Relaxed structures from a DFT study of C on Si's site at the Si core of the Frank partial of vacancy type in SiC (P63mc)

They can include metastable forms and reference structures, such as a clean host or a free molecule. Learned potentials proposed many of the starting structures, and made any amorphous part.

The defect in the perfect supercell (C385Si383), relaxed in r2SCAN:
768
Lattice="15.992 -20.1532 0 15.992 20.1532 0 0 0 12.3107" pbc="T T T"
C 15.991 -20.148 -0.001
C 15.992 -18.469 -0.001
Si 17.749 -17.686 0
C 17.752 -15.775 0
Si 15.992 -15.128 0
C 10.663 -13.23 0
C 15.992 -13.238 0
C 21.322 -13.23 0
Si 14.217 -12.604 0
Si 19.544 -12.603 0
C 8.885 -10.702 0
C 14.216 -10.708 0
C 19.545 -10.707 0
Si 10.663 -10.081 0
Si 15.992 -10.083 0
Si 21.322 -10.08 0
C 10.661 -8.191 0
C 15.992 -8.193 0
C 21.323 -8.191 0
Si 7.106 -7.557 0
Si 12.438 -7.56 0
Si 17.769 -7.561 0
Si 23.1 -7.558 0
C 7.104 -5.662 0
C 12.437 -5.665 0
C 17.769 -5.665 0
C 23.101 -5.663 0
Si 5.326 -5.035 0
Si 10.66 -5.04 0
Si 15.992 -5.041 0
Si 21.324 -5.04 0
Si 26.656 -5.037 0
C 10.659 -3.151 0
C 15.992 -3.152 0
C 21.325 -3.151 0
C 5.325 -3.147 0
C 26.66 -3.149 0
Si 3.55 -2.511 0
Si 8.881 -2.52 0
Si 14.214 -2.521 0
Si 19.548 -2.521 0
Si 24.883 -2.519 0
C 3.554 -0.62 0
C 8.88 -0.625 0
C 14.214 -0.626 0
C 19.549 -0.626 0
C 24.889 -0.625 0
C 30.41 -0.555 0
Si 5.327 0.001 0
Si 10.658 -0.002 0
Si 15.992 -0.002 0
Si 21.327 -0.002 0
Si 26.669 0 0
C 5.329 1.888 0
C 10.659 1.887 0
C 15.992 1.887 0
C 21.325 1.887 0
C 26.658 1.887 0
Si 7.105 2.519 0
Si 12.437 2.519 0
Si 17.769 2.518 0
Si 23.102 2.518 0
Si 28.434 2.515 0
C 7.106 4.413 0
C 12.437 4.414 0
C 17.769 4.414 0
C 23.101 4.413 0
C 28.43 4.407 0
Si 5.329 5.035 0
Si 10.66 5.037 0
Si 15.992 5.038 0
Si 21.324 5.037 0
Si 26.655 5.035 0
C 10.661 6.926 0
C 15.992 6.927 0
C 21.323 6.926 0
Si 8.884 7.557 0
Si 14.215 7.558 0
Si 19.546 7.558 0
Si 24.878 7.556 0
C 8.885 9.452 0
C 14.215 9.453 0
C 19.545 9.453 0
Si 10.662 10.077 0
Si 15.992 10.078 0
Si 21.322 10.078 0
C 10.663 11.967 0
C 15.992 11.967 0
C 21.32 11.968 0
Si 12.44 12.6 0
Si 17.769 12.597 0
C 12.442 14.496 0
C 17.768 14.491 0
Si 15.992 15.107 0
C 15.993 16.983 0
Si 14.259 17.668 0
C 0.788 -0.556 1.368
Si 15.114 -17.686 1.523
C 15.113 -15.775 1.525
Si 13.333 -15.132 1.535
Si 18.651 -15.132 1.536
C 13.331 -13.239 1.538
C 18.654 -13.239 1.536
Si 11.553 -12.602 1.539
Si 16.88 -12.605 1.538
C 11.551 -10.706 1.539
C 16.88 -10.708 1.539
C 22.211 -10.703 1.539
Si 7.996 -10.078 1.539
Si 13.327 -10.082 1.539
Si 18.657 -10.082 1.538
C 7.995 -8.188 1.539
C 13.327 -8.192 1.539
C 18.657 -8.192 1.539
C 23.989 -8.189 1.539
Si 9.772 -7.559 1.539
Si 15.104 -7.561 1.539
Si 20.434 -7.56 1.539
Si 25.766 -7.556 1.539
C 9.771 -5.664 1.539
C 15.103 -5.665 1.539
C 20.435 -5.665 1.539
C 25.767 -5.661 1.538
Si 7.993 -5.039 1.539
Si 13.326 -5.041 1.539
Si 18.658 -5.041 1.539
Si 23.99 -5.039 1.539
C 7.992 -3.15 1.539
C 13.325 -3.152 1.539
C 18.658 -3.152 1.539
C 23.992 -3.15 1.538
C 2.65 -3.132 1.534
C 29.333 -3.132 1.529
Si 6.214 -2.518 1.539
Si 11.548 -2.52 1.539
Si 16.881 -2.521 1.539
Si 22.215 -2.52 1.539
Si 27.555 -2.516 1.533
C 6.213 -0.624 1.538
C 11.547 -0.625 1.539
C 16.881 -0.626 1.539
C 22.218 -0.625 1.538
C 27.582 -0.623 1.521
Si 2.624 0.007 1.502
Si 7.991 -0.001 1.539
Si 13.325 -0.002 1.539
Si 18.659 -0.002 1.539
Si 23.996 -0.001 1.537
Si 29.374 0.007 1.523
C 2.664 1.887 1.538
C 7.993 1.887 1.539
C 13.325 1.887 1.539
C 18.658 1.887 1.539
C 23.992 1.887 1.538
C 29.321 1.886 1.539
Si 4.439 2.517 1.537
Si 9.771 2.518 1.539
Si 15.103 2.519 1.539
Si 20.436 2.518 1.539
Si 25.769 2.518 1.538
C 4.439 4.41 1.538
C 9.771 4.413 1.539
C 15.103 4.414 1.539
C 20.435 4.413 1.539
C 25.767 4.412 1.539
Si 7.994 5.037 1.539
Si 13.326 5.038 1.539
Si 18.658 5.037 1.539
Si 23.989 5.037 1.539
C 7.995 6.926 1.539
C 13.327 6.927 1.539
C 18.657 6.927 1.539
C 23.989 6.925 1.539
Si 6.218 7.556 1.539
Si 11.55 7.558 1.539
Si 16.881 7.558 1.539
Si 22.212 7.557 1.539
C 11.55 9.453 1.539
C 16.88 9.454 1.539
C 22.211 9.453 1.539
Si 7.996 10.076 1.539
Si 13.327 10.078 1.539
Si 18.657 10.077 1.539
C 13.328 11.967 1.538
C 18.656 11.966 1.539
Si 15.104 12.598 1.54
Si 20.431 12.6 1.539
C 15.105 14.492 1.539
C 20.428 14.497 1.538
Si 13.333 15.126 1.534
Si 18.65 15.126 1.537
Si 16.86 17.668 1.504
Si 31.972 0.007 3.03
C 15.992 -18.267 3.079
Si 17.768 -17.639 3.077
C 17.769 -15.747 3.079
Si 15.992 -15.132 3.072
C 10.663 -13.23 3.078
C 15.99 -13.24 3.074
C 21.322 -13.229 3.077
Si 14.216 -12.603 3.077
Si 19.544 -12.603 3.075
C 8.885 -10.702 3.078
C 14.215 -10.707 3.077
C 19.545 -10.707 3.076
Si 10.662 -10.08 3.077
Si 15.992 -10.082 3.077
Si 21.322 -10.08 3.077
C 10.661 -8.191 3.077
C 15.992 -8.193 3.078
C 21.323 -8.191 3.078
Si 7.106 -7.557 3.077
Si 12.438 -7.56 3.078
Si 17.769 -7.561 3.078
Si 23.1 -7.558 3.078
C 7.104 -5.661 3.077
C 12.437 -5.665 3.078
C 17.769 -5.665 3.078
C 23.101 -5.663 3.078
Si 5.326 -5.036 3.077
Si 10.659 -5.04 3.078
Si 15.992 -5.041 3.078
Si 21.324 -5.04 3.078
Si 26.658 -5.035 3.076
C 10.658 -3.151 3.078
C 15.992 -3.152 3.078
C 21.325 -3.151 3.077
C 5.321 -3.147 3.076
C 26.662 -3.146 3.074
Si 3.541 -2.516 3.073
Si 8.88 -2.52 3.078
Si 14.214 -2.521 3.078
Si 19.548 -2.521 3.078
Si 24.884 -2.519 3.075
C 3.516 -0.623 3.057
C 8.879 -0.625 3.078
C 14.214 -0.626 3.078
C 19.549 -0.626 3.078
C 24.893 -0.624 3.072
C 30.207 -0.62 3.081
Si 5.309 -0.001 3.067
Si 10.657 -0.002 3.078
Si 15.992 -0.002 3.078
Si 21.327 -0.002 3.077
Si 26.675 -0.001 3.069
C 5.324 1.887 3.076
C 10.659 1.887 3.078
C 15.992 1.887 3.078
C 21.325 1.887 3.078
C 26.66 1.886 3.075
Si 7.103 2.517 3.077
Si 12.437 2.518 3.078
Si 17.769 2.518 3.078
Si 23.102 2.518 3.077
Si 28.435 2.517 3.077
C 7.105 4.412 3.077
C 12.437 4.413 3.078
C 17.769 4.414 3.078
C 23.101 4.413 3.078
C 28.434 4.41 3.077
Si 5.328 5.035 3.077
Si 10.66 5.037 3.078
Si 15.992 5.038 3.078
Si 21.324 5.037 3.078
Si 26.656 5.035 3.077
C 10.661 6.926 3.078
C 15.992 6.927 3.078
C 21.323 6.926 3.078
Si 8.884 7.557 3.078
Si 14.215 7.558 3.078
Si 19.546 7.558 3.078
Si 24.878 7.556 3.077
C 8.885 9.453 3.078
C 14.215 9.454 3.078
C 19.546 9.453 3.078
Si 10.662 10.078 3.078
Si 15.992 10.078 3.078
Si 21.322 10.077 3.077
C 10.663 11.967 3.078
C 15.992 11.967 3.078
C 21.321 11.967 3.077
Si 12.44 12.601 3.076
Si 17.768 12.6 3.077
C 12.443 14.498 3.074
C 17.768 14.496 3.076
Si 15.995 15.127 3.072
C 15.996 17.022 3.065
Si 14.218 17.643 3.077
Si 15.104 -17.638 4.616
C 15.104 -15.744 4.615
Si 13.328 -15.119 4.616
Si 18.656 -15.119 4.617
C 13.327 -13.23 4.616
C 18.656 -13.231 4.616
Si 11.551 -12.598 4.617
Si 16.879 -12.604 4.615
C 11.55 -10.703 4.617
C 16.88 -10.707 4.616
C 22.211 -10.702 4.616
Si 7.996 -10.078 4.616
Si 13.327 -10.081 4.616
Si 18.657 -10.082 4.616
C 7.995 -8.189 4.616
C 13.326 -8.192 4.616
C 18.657 -8.192 4.616
C 23.989 -8.188 4.617
Si 9.772 -7.559 4.616
Si 15.104 -7.561 4.617
Si 20.435 -7.56 4.617
Si 25.767 -7.556 4.616
C 9.77 -5.663 4.616
C 15.103 -5.665 4.617
C 20.435 -5.664 4.617
C 25.769 -5.66 4.616
Si 7.993 -5.039 4.616
Si 13.325 -5.041 4.617
Si 18.658 -5.041 4.617
Si 23.991 -5.038 4.616
C 13.325 -3.152 4.617
C 18.659 -3.152 4.617
C 2.662 -3.149 4.615
C 7.99 -3.15 4.616
C 23.994 -3.149 4.615
C 29.323 -3.146 4.615
Si 6.211 -2.519 4.615
Si 11.547 -2.52 4.617
Si 16.881 -2.521 4.617
Si 22.216 -2.52 4.616
Si 27.546 -2.517 4.616
C 0.884 -0.622 4.589
C 6.201 -0.624 4.611
C 11.546 -0.625 4.617
C 16.882 -0.626 4.617
C 22.219 -0.625 4.615
C 27.548 -0.624 4.616
Si 2.656 0 4.611
Si 7.985 -0.001 4.614
Si 13.324 -0.002 4.617
Si 18.66 -0.002 4.617
Si 23.998 -0.002 4.613
Si 29.322 0.001 4.617
C 2.663 1.887 4.616
C 7.991 1.887 4.616
C 13.325 1.887 4.617
C 18.659 1.887 4.617
C 23.992 1.887 4.615
C 29.32 1.888 4.617
Si 4.439 2.518 4.616
Si 9.769 2.518 4.616
Si 15.103 2.518 4.617
Si 20.436 2.518 4.617
Si 25.769 2.517 4.615
C 4.441 4.412 4.616
C 9.771 4.413 4.616
C 15.103 4.414 4.617
C 20.435 4.413 4.617
C 25.768 4.412 4.616
Si 7.994 5.037 4.616
Si 13.326 5.038 4.617
Si 18.658 5.037 4.617
Si 23.99 5.036 4.616
C 7.995 6.926 4.616
C 13.326 6.927 4.617
C 18.658 6.927 4.617
C 23.989 6.925 4.616
Si 6.218 7.556 4.616
Si 11.55 7.558 4.617
Si 16.881 7.558 4.617
Si 22.212 7.557 4.616
C 11.55 9.454 4.617
C 16.88 9.454 4.617
C 22.211 9.453 4.616
Si 7.996 10.076 4.617
Si 13.327 10.079 4.616
Si 18.657 10.078 4.616
C 13.328 11.97 4.616
C 18.656 11.967 4.616
Si 15.105 12.602 4.615
Si 20.433 12.597 4.616
C 15.107 14.5 4.614
C 20.432 14.492 4.616
Si 13.33 15.119 4.615
Si 18.656 15.117 4.616
Si 16.88 17.638 4.609
C 15.993 -18.267 6.155
Si 17.768 -17.636 6.155
C 17.768 -15.742 6.155
Si 15.992 -15.12 6.155
C 10.662 -13.229 6.155
C 15.991 -13.232 6.155
C 21.322 -13.229 6.155
Si 14.215 -12.599 6.155
Si 19.544 -12.599 6.155
C 8.884 -10.702 6.155
C 14.215 -10.705 6.155
C 19.545 -10.704 6.155
Si 10.661 -10.079 6.155
Si 15.992 -10.082 6.155
Si 21.322 -10.079 6.155
C 10.661 -8.19 6.155
C 15.992 -8.193 6.155
C 21.323 -8.19 6.155
Si 7.106 -7.557 6.155
Si 12.438 -7.56 6.155
Si 17.769 -7.561 6.155
Si 23.101 -7.558 6.155
C 7.105 -5.662 6.155
C 12.436 -5.665 6.155
C 17.769 -5.665 6.155
C 23.102 -5.662 6.155
Si 5.328 -5.038 6.155
Si 10.659 -5.04 6.155
Si 15.992 -5.041 6.155
Si 21.325 -5.04 6.155
Si 26.657 -5.037 6.155
C 10.657 -3.151 6.155
C 15.992 -3.152 6.155
C 21.327 -3.151 6.155
C 5.325 -3.15 6.155
C 26.658 -3.148 6.155
Si 3.548 -2.519 6.155
Si 8.878 -2.52 6.155
Si 14.214 -2.521 6.155
Si 19.549 -2.521 6.155
Si 24.881 -2.519 6.155
C 3.542 -0.624 6.155
C 8.873 -0.625 6.155
C 14.214 -0.626 6.155
C 19.55 -0.625 6.155
C 24.882 -0.625 6.155
C 30.209 -0.623 6.155
Si -0.002 -0.001 6.155
Si 5.319 -0.001 6.155
Si 10.654 -0.002 6.155
Si 15.992 -0.002 6.155
Si 21.329 -0.002 6.155
Si 26.658 -0.001 6.155
C 5.326 1.887 6.155
C 10.658 1.887 6.155
C 15.992 1.887 6.155
C 21.326 1.887 6.155
C 26.657 1.887 6.155
Si 7.103 2.518 6.155
Si 12.436 2.518 6.155
Si 17.77 2.518 6.155
Si 23.103 2.517 6.155
Si 28.432 2.519 6.155
C 7.106 4.413 6.155
C 12.437 4.413 6.155
C 17.769 4.414 6.155
C 23.102 4.412 6.155
C 28.432 4.412 6.155
Si 5.329 5.036 6.155
Si 10.66 5.037 6.155
Si 15.992 5.038 6.155
Si 21.324 5.037 6.155
Si 26.655 5.036 6.155
C 10.661 6.926 6.155
C 15.992 6.927 6.155
C 21.323 6.926 6.155
Si 8.884 7.557 6.155
Si 14.215 7.559 6.155
Si 19.546 7.558 6.155
Si 24.877 7.556 6.155
C 8.885 9.452 6.155
C 14.215 9.455 6.155
C 19.546 9.453 6.155
Si 10.662 10.078 6.155
Si 15.992 10.079 6.155
Si 21.323 10.076 6.155
C 10.663 11.967 6.155
C 15.992 11.97 6.155
C 21.322 11.966 6.155
Si 12.44 12.599 6.155
Si 17.769 12.599 6.155
C 12.442 14.495 6.155
C 17.769 14.493 6.155
Si 15.994 15.121 6.155
C 15.995 17.011 6.155
Si 14.218 17.637 6.155
Si 15.104 -17.638 7.695
C 15.104 -15.744 7.695
Si 13.328 -15.119 7.695
Si 18.656 -15.119 7.694
C 13.327 -13.23 7.694
C 18.656 -13.231 7.695
Si 11.55 -12.598 7.694
Si 16.879 -12.604 7.696
C 11.55 -10.703 7.694
C 16.88 -10.707 7.695
C 22.211 -10.702 7.694
Si 7.996 -10.078 7.695
Si 13.327 -10.081 7.695
Si 18.657 -10.082 7.695
C 7.995 -8.189 7.695
C 13.326 -8.191 7.694
C 18.657 -8.192 7.695
C 23.989 -8.188 7.694
Si 9.772 -7.559 7.695
Si 15.104 -7.561 7.694
Si 20.435 -7.56 7.694
Si 25.767 -7.556 7.695
C 9.77 -5.663 7.695
C 15.103 -5.665 7.694
C 20.435 -5.664 7.694
C 25.769 -5.66 7.695
Si 7.993 -5.039 7.695
Si 13.325 -5.041 7.694
Si 18.658 -5.041 7.694
Si 23.991 -5.038 7.695
C 13.325 -3.152 7.694
C 18.659 -3.152 7.694
C 2.662 -3.149 7.695
C 7.99 -3.15 7.695
C 23.994 -3.149 7.696
C 29.323 -3.146 7.695
Si 6.211 -2.519 7.696
Si 11.547 -2.52 7.694
Si 16.881 -2.521 7.694
Si 22.216 -2.52 7.695
Si 27.546 -2.517 7.695
C 0.884 -0.622 7.721
C 6.202 -0.624 7.699
C 11.546 -0.625 7.694
C 16.882 -0.626 7.694
C 22.219 -0.625 7.696
C 27.548 -0.624 7.695
Si 2.656 0 7.7
Si 7.985 -0.001 7.697
Si 13.324 -0.002 7.694
Si 18.66 -0.002 7.694
Si 23.998 -0.001 7.697
Si 29.322 0.002 7.694
C 2.663 1.887 7.695
C 7.991 1.887 7.695
C 13.325 1.887 7.694
C 18.659 1.887 7.694
C 23.992 1.887 7.695
C 29.32 1.888 7.693
Si 4.439 2.518 7.695
Si 9.769 2.518 7.695
Si 15.103 2.518 7.694
Si 20.436 2.518 7.694
Si 25.769 2.517 7.695
C 4.441 4.412 7.694
C 9.771 4.413 7.694
C 15.103 4.414 7.694
C 20.435 4.413 7.694
C 25.768 4.412 7.695
Si 7.994 5.037 7.695
Si 13.326 5.038 7.694
Si 18.658 5.037 7.694
Si 23.99 5.036 7.695
C 7.995 6.926 7.694
C 13.326 6.927 7.694
C 18.658 6.927 7.694
C 23.989 6.925 7.694
Si 6.218 7.556 7.695
Si 11.55 7.558 7.694
Si 16.881 7.558 7.694
Si 22.212 7.557 7.694
C 11.551 9.454 7.694
C 16.88 9.454 7.694
C 22.211 9.453 7.695
Si 7.996 10.076 7.694
Si 13.327 10.079 7.695
Si 18.657 10.078 7.694
C 13.328 11.97 7.695
C 18.656 11.967 7.695
Si 15.105 12.602 7.695
Si 20.433 12.597 7.694
C 15.107 14.5 7.697
C 20.432 14.492 7.695
Si 13.33 15.119 7.696
Si 18.656 15.117 7.695
Si 16.88 17.638 7.701
C 15.992 -18.267 9.232
Si 17.768 -17.639 9.234
C 17.769 -15.747 9.232
Si 15.992 -15.132 9.239
C 10.663 -13.23 9.233
C 15.99 -13.24 9.236
C 21.322 -13.229 9.234
Si 14.216 -12.603 9.234
Si 19.544 -12.603 9.235
C 8.885 -10.702 9.233
C 14.215 -10.707 9.233
C 19.545 -10.707 9.234
Si 10.662 -10.08 9.233
Si 15.992 -10.082 9.234
Si 21.322 -10.08 9.233
C 10.661 -8.191 9.233
C 15.992 -8.193 9.233
C 21.323 -8.191 9.233
Si 7.106 -7.557 9.233
Si 12.438 -7.56 9.233
Si 17.769 -7.561 9.233
Si 23.1 -7.558 9.233
C 7.104 -5.661 9.234
C 12.437 -5.665 9.233
C 17.769 -5.665 9.233
C 23.101 -5.663 9.233
Si 5.326 -5.036 9.234
Si 10.659 -5.04 9.233
Si 15.992 -5.041 9.233
Si 21.324 -5.04 9.233
Si 26.658 -5.035 9.235
C 10.658 -3.151 9.233
C 15.992 -3.152 9.233
C 21.325 -3.151 9.233
C 5.321 -3.147 9.235
C 26.662 -3.146 9.237
Si 3.541 -2.516 9.238
Si 8.88 -2.52 9.233
Si 14.214 -2.521 9.233
Si 19.548 -2.521 9.233
Si 24.884 -2.519 9.236
C 8.879 -0.625 9.233
C 14.214 -0.626 9.233
C 19.549 -0.626 9.233
C 24.893 -0.624 9.239
C 30.207 -0.619 9.229
Si 5.309 -0.001 9.243
Si 10.657 -0.002 9.233
Si 15.992 -0.002 9.233
Si 21.327 -0.002 9.234
Si 26.675 -0.001 9.242
C 5.324 1.887 9.235
C 10.659 1.887 9.233
C 15.992 1.887 9.233
C 21.325 1.887 9.233
C 26.66 1.887 9.235
Si 7.103 2.517 9.234
Si 12.437 2.518 9.233
Si 17.769 2.518 9.233
Si 23.102 2.518 9.233
Si 28.435 2.517 9.233
C 7.105 4.412 9.234
C 12.437 4.413 9.233
C 17.769 4.414 9.233
C 23.101 4.413 9.233
C 28.434 4.41 9.234
Si 5.328 5.035 9.234
Si 10.66 5.037 9.233
Si 15.992 5.038 9.233
Si 21.324 5.037 9.233
Si 26.656 5.035 9.234
C 10.661 6.926 9.233
C 15.992 6.927 9.233
C 21.323 6.926 9.233
Si 8.884 7.557 9.233
Si 14.215 7.558 9.233
Si 19.546 7.558 9.233
Si 24.878 7.556 9.233
C 8.885 9.453 9.233
C 14.215 9.454 9.233
C 19.546 9.453 9.233
Si 10.662 10.078 9.233
Si 15.992 10.078 9.233
Si 21.322 10.077 9.233
C 10.663 11.967 9.233
C 15.992 11.967 9.233
C 21.321 11.967 9.234
Si 12.44 12.601 9.235
Si 17.768 12.6 9.234
C 12.443 14.498 9.237
C 17.768 14.496 9.234
Si 15.995 15.127 9.239
C 15.996 17.023 9.246
Si 14.218 17.643 9.234
C 3.516 -0.623 9.253
Si 31.972 0.007 9.28
Si 15.114 -17.686 10.788
C 15.112 -15.775 10.786
Si 13.333 -15.132 10.775
Si 18.651 -15.132 10.775
C 13.331 -13.239 10.772
C 18.654 -13.239 10.775
Si 11.553 -12.602 10.772
Si 16.88 -12.605 10.773
C 11.551 -10.706 10.772
C 16.88 -10.708 10.772
C 22.211 -10.703 10.772
Si 7.996 -10.078 10.772
Si 13.328 -10.082 10.772
Si 18.657 -10.082 10.772
C 7.995 -8.188 10.772
C 13.327 -8.192 10.772
C 18.657 -8.192 10.772
C 23.989 -8.189 10.772
Si 9.772 -7.559 10.772
Si 15.104 -7.561 10.772
Si 20.434 -7.56 10.772
Si 25.766 -7.556 10.772
C 9.771 -5.664 10.772
C 15.103 -5.665 10.772
C 20.435 -5.665 10.772
C 25.768 -5.661 10.772
Si 7.993 -5.039 10.772
Si 13.326 -5.041 10.772
Si 18.658 -5.041 10.772
Si 23.99 -5.039 10.772
C 13.325 -3.152 10.772
C 18.658 -3.152 10.772
C 23.992 -3.15 10.773
C 2.65 -3.132 10.777
C 7.992 -3.15 10.772
C 29.333 -3.132 10.781
Si 6.214 -2.518 10.772
Si 11.548 -2.52 10.772
Si 16.881 -2.521 10.772
Si 22.215 -2.52 10.772
Si 27.555 -2.516 10.778
C 6.213 -0.624 10.773
C 11.547 -0.625 10.772
C 16.881 -0.626 10.772
C 22.218 -0.625 10.772
C 27.582 -0.623 10.79
Si 2.623 0.007 10.809
Si 7.991 -0.001 10.771
Si 13.325 -0.002 10.772
Si 18.659 -0.002 10.772
Si 23.996 -0.001 10.774
Si 29.374 0.007 10.787
C 2.664 1.887 10.773
C 7.993 1.887 10.772
C 13.325 1.887 10.772
C 18.658 1.887 10.772
C 23.992 1.887 10.772
C 29.321 1.887 10.771
Si 4.439 2.517 10.774
Si 9.771 2.518 10.772
Si 15.103 2.518 10.772
Si 20.436 2.518 10.772
Si 25.769 2.518 10.773
C 4.439 4.41 10.773
C 9.771 4.413 10.772
C 15.103 4.414 10.772
C 20.435 4.413 10.772
C 25.766 4.412 10.772
Si 7.994 5.037 10.772
Si 13.326 5.038 10.772
Si 18.658 5.037 10.772
Si 23.989 5.037 10.772
C 7.995 6.926 10.772
C 13.327 6.927 10.772
C 18.658 6.927 10.772
C 23.989 6.925 10.772
Si 6.218 7.556 10.772
Si 11.55 7.558 10.772
Si 16.881 7.558 10.772
Si 22.212 7.557 10.772
C 11.55 9.453 10.772
C 16.88 9.454 10.772
C 22.211 9.453 10.772
Si 7.996 10.076 10.772
Si 13.327 10.078 10.772
Si 18.657 10.077 10.772
C 13.328 11.967 10.772
C 18.656 11.966 10.772
Si 15.104 12.598 10.771
Si 20.431 12.6 10.772
C 15.105 14.492 10.772
C 20.428 14.497 10.772
Si 13.333 15.126 10.777
Si 18.65 15.126 10.774
Si 16.859 17.668 10.807
C 0.788 -0.556 10.943
